Task: estimate the r²SCAN result for a neutral aluminum-on-molybdenum antisite defect in Ti4MoAl3 (P4/mmm, tetragonal) (32 atoms per supercell).
Answer: density of states within about 0.4 eV of the Fermi level 0.786 states/eV per atom

Q: What does r2SCAN+D3(BJ)+SOC give for the (100) face of In4SnTe5 (I4/mmm, tetragonal) (8.8 Å slab)?
A: The density of states within about 0.2 eV of the Fermi level is 0.413 states/eV per atom.

Task: estimate the PET-OMat-S (machine-learned potential) result for the (10-10) face of Sc3RhGa3Si2 (P-62m, hexagonal) (22.6 Å slab).
Answer: surface energy 1.25 J/m2

Task: estimate the DFT-LDA result for Zr5TaAsN5 (Cm, monoclinic) (two solute atoms near each other).
Answer: density of states within about 0.4 eV of the Fermi level 0.350 states/eV per atom

Q: What does r²SCAN give for S substituting for Sb in zinc-blende InSb (F-43m) (1 in 16)?
A: The lattice constant a is 6.542 Å, the mean distance from the doped site to its 4 nearest neighbours is 2.717 Å and the change in volume per atom is -0.592 %.

Q: What does HSE give for Ir2RhAl8 (Immm, orthorhombic) (remark: doubtful: it includes the strain energy of another functional's geometry)?
A: The formation energy is -0.78 eV/atom.

Q: What does DFT-LDA give for a neutral oxygen vacancy in Mg2FeO4 (I41/amd, tetragonal) (relative to the pure elements, supercell of 28 atoms) (remark: doubtful: it includes the strain energy of another functional's geometry)?
A: The formation energy is 2.78 eV.

Task: estimate the HSE06+D3 result for a two-dimensional (2D) nanosheet of In2Po5 (C2/m, monoclinic) (layer count 2).
Answer: calculated smallest direct gap 1.409 eV

Task: estimate the DFT-LDA result for Bi substituting for W in WP2 (Cmc21) (1 in 12) (remark: doubtful: it includes the strain energy of another functional's geometry).
Answer: substitution energy 5.60 eV

Q: What does r2SCAN+D3(BJ) give for a two-dimensional (2D) nanosheet of AsNbO4 (P-1, triclinic) (layer count 2)?
A: The electron affinity is 3.44 eV.

Q: What does GGA-PBEsol give for the (010) face of YAgSi (Pnma, orthorhombic) (8.3 Å slab)?
A: The surface energy is 1.63 J/m2.

Q: What does HSE give for a neutral interstitial xenon atom in CsAgSnCl6 (P312, trigonal) (relative to the pure elements, supercell of 27 atoms)?
A: The formation energy is 0.66 eV.

Task: estimate the GGA-PBEsol result for the (100) surface of ZrPd6Au2 (C2/m) (4.2 Å film).
Answer: calculated band gap 0.00 eV

Task: estimate the optB88-vdW result for a slab cut parallel to the (100) plane of In8Al (roughly 10 angstroms thick).
Answer: work function 3.75 eV

Q: What does r²SCAN give for a neutral aluminum vacancy in BaAl2Sn2 (I4/mmm, tetragonal) (relative to the pure elements, supercell of 25 atoms) (remark: doubtful: it includes the strain energy of another functional's geometry)?
A: The formation energy is -0.18 eV.

Task: estimate the PET-MAD-S 1.6 (machine-learned potential) result for Ra2TlTaO6 (Fm-3m, cubic).
Answer: volume 15.8 Å³/atom

Task: estimate the MS1 result for a tantalum dopant on a niobium site in Nb3S4 (P63/m, hexagonal) (1/12 substitution) (remark: doubtful: it includes the strain energy of another functional's geometry).
Answer: substitution energy 0.42 eV

Q: What does HSEsol give for a zinc dopant on a scandium site (site 1 of 3) in InSc3O6 (Cm, monoclinic) (Zn doping level: 16.7%)?
A: The calculated widest gap near the Fermi level is 3.962 eV, the calculated gap between filled and empty levels is 0.523 eV, the net spin moment of the cell is 1 μB and the largest spin moment on one atom is 0.249 μB.

Task: estimate the r²SCAN result for a lead dopant on a cobalt site in B2 CoSi (1/16 substitution).
Answer: density of states within about 0.4 eV of the Fermi level 0.367 states/eV per atom, spin polarisation near the Fermi level -1.25 %, net spin moment of the cell 0.747 μB and largest spin moment on one atom 0.844 μB

Q: What does LDA+SOC give for a two-dimensional (2D) nanosheet of HfZrTiS6?
A: The electron affinity is 5.81 eV.

Q: What does r2SCAN+SOC give for the (10-10) face of SrGa5 (P6/mmm, hexagonal) (11.8 Å slab)?
A: The work function is 4.12 eV.

Q: What does HSE06+D3 give for ordered ZnTe0.25Se0.75 (R-3m, rhombohedral)?
A: The volume is 24.6 Å³/atom.

Q: What does DFT-LDA give for the (001) surface of ZrNiSi2 (Cmcm) (9.6 Å film)?
A: The density of states within about 0.2 eV of the Fermi level is 0.446 states/eV per atom.

Q: What does HSE give for a (110) film of MgY2Ag (about 10 Å thick, with Cd for the outermost Ag)?
A: The density of states within about 0.2 eV of the Fermi level is 0.669 states/eV per atom.